Computed values

compound, system, theory, remark, result
amorphous indium gallium zinc oxide with an atomic ratio of In:Ga:Zn = 1:3:6, "Zn atom (bonded to 4 O at 1.89 to 2.05 Å), defect-free, quenched sample 3", HSE06 on r2SCAN geometries, such values missed their lab check; a learned potential made the glass, quadrupole coupling C_Q of ⁶⁷Zn 15.6 MHz
amorphous InGaZnO4 (cooled at 3 K/ps), "Zn atom (with a share of the trapped electrons; neighbours O at 1.95, 1.95 and 2.04 Å; nearest metal Zn at 2.51 Å; 1.44 Å from the defect) at an O vacancy (charge 0; the missing O was bonded to 1 In, 1 Ga and 2 Zn; nearest metals Zn at 1.4 Å, Zn at 1.7 Å, In at 2.3 Å, Ga at 2.7 Å and Ga at 3.1 Å)", HSE06 on r2SCAN geometries, such values missed their lab check; a learned potential made the glass; includes a lasting rearrangement of the glass, quadrupole coupling C_Q of ⁶⁷Zn 18.7 MHz; field-gradient asymmetry η 0.61